With PBE+D3(BJ), we obtain for S1 Se1 Ta1 (space group P-6m2) an electronic density of states near the Fermi level (within about 0.2 eV) of 0.789 states/eV per atom.
Calculations on Co1 Cu1 Pt1 (space group I4mm) with PBE yield an electronic density of states near the Fermi level (within about 0.2 eV) of 0.937 states/eV per atom, an average electron speed at the Fermi level of 3.282 10⁵ m/s, a spin polarisation near the Fermi level of -61.82 %, a maximum spin magnetic moment on a single atom of 1.829 μB, a ħω_p (directional average) of 5.981 eV and an in-plane Drude plasma frequency of 6.167 eV.
With PBEsol, we obtain for Cd3SeTe2 (space group C2) (+1.5% biaxial strain in the (001) plane) an electronic density of states near the Fermi level (within about 0.2 eV) of 0.022 states/eV per atom, a strain energy of 2.221 meV atom⁻¹ and an average in-plane stress (tensile positive) of 0.818 GPa.
Calculations on Hf1 Ni1 P1 Zr1 (space group Pm) with PBEsol yield an electronic density of states near the Fermi level (within about 0.2 eV) of 0.678 states/eV per atom.
With PBEsol, we obtain for Cu2 Ni1 Zn1 (space group P4/mmm) (+1.6% (001) biaxial strain) an electronic density of states near the Fermi level (within about 0.2 eV) of 0.278 states/eV per atom, an average electron speed at the Fermi level of 6.776 10⁵ m/s, a strain energy of 3.277 meV atom⁻¹ and an average in-plane stress (tensile positive) of 2.785 GPa.
With PBEsol, we obtain for Co2Pd2GeSi3 (space group Pm) an electronic density of states near the Fermi level (within about 0.2 eV) of 0.308 states/eV per atom.
Calculations on MgCd2CuO4 (space group P3m1) with r2SCAN yield an electronic density of states near the Fermi level (within about 0.2 eV) of 0.379 states/eV per atom, a spin polarisation near the Fermi level of -93.02 % and a maximum spin magnetic moment on a single atom of 0.614 μB.
Calculations on In1 P1 Pt5 (space group P4/mmm) with LDA yield an electronic density of states near the Fermi level (within about 0.2 eV) of 0.197 states/eV per atom.